{"formula": "clean W(110) surface", "case": "reaction HfCp2Me2 → Hf(C5H5)2Me* + Me* (HfCp2Me2 = bis(cyclopentadienyl)dimethylhafnium) at a full inhibitor layer of (dimethylamino)trimethylsilane (bound by SiMe3(NMe2) → SiC5H14N* + ½ H2; 2.0 per nm²), less one molecule per cell,, 1.48 nm² periodic slab, gas held at 10 Pa", "xc": "transition-state theory on optB88-vdW//r2SCAN+rVV10", "remark": "not checked against measurements; with estimated vibrations", "log10(forward TOF / s⁻¹) at 250 °C, without the back reaction": 4.1}
{"formula": "dried amorphous SiO2 surface exposing strained Si sites (free OH density 1.4 nm⁻²)", "case": "reaction MoCl5 → MoCl4* + Cl* at a full inhibitor layer of aniline (bound by aniline → C6H6N* + H*; 1.4 per nm²), less one molecule per cell,, 1.45 nm² periodic slab, gas held at 10 Pa", "xc": "transition-state theory on HSE06-D3(BJ)//r2SCAN+rVV10", "remark": "not checked against measurements; one patch of a glass that a learned potential made; the slab has a lower form; with estimated vibrations", "log10(forward TOF / s⁻¹) at 400 °C, without the back reaction": 4.1}
{"formula": "a-MoO3 with 4.1 OH/nm² (Mo native oxide model)", "case": "reaction pyridine → C5H5N(H)* (in which the surface's O-H bond parts, with what it took from the surface in brackets), 1.46 nm² periodic slab, gas held at 10 Pa", "xc": "transition-state theory on ωB97M-V//r2SCAN+rVV10", "remark": "r2SCAN+rVV10 missed its lab check on sticking probabilities; no saddle was found; one patch of a glass that a learned potential made", "log10(forward TOF / s⁻¹) at 250 °C, without the back reaction": 4.4}
{"formula": "clean p(2×2)-reconstructed Si(100) surface with asymmetric dimers", "case": "reaction BCl3 → BCl2* + Cl*, 1.18 nm² periodic slab, gas held at 10 Pa", "xc": "transition-state theory on rev-vdW-DF2//r2SCAN+rVV10", "remark": "this method missed its lab check on sticking probabilities; no saddle was found", "log10(forward TOF / s⁻¹) at 250 °C, without the back reaction": 4.3}